Computed values

r2SCAN, against HSE06's band edges run on RbKSn2O3 (space group No. 166), In(Sn) finished: acceptor transition level of the dopant relative to the valence-band maximum = 0.42 eV, depth ΔE of the deepest defect level from the closer of E_c and E_v = 0.42 eV